stannite copper cadmium germanium selenide(1 0 0) surface (space group I-42m), 14.3 Å film
functional: PBEsol
electron affinity: 5.0 eV